Calculated properties

Sb4SeTe5 in Imm2, No. 44, (100) face, 6.5 Å thick by HSE06 => vacuum work function 4.7 eV
ZnPd2Fe in P4/mmm, No. 123, (110) face, 3.9 Å thick by HSE06 => vacuum work function 4.4 eV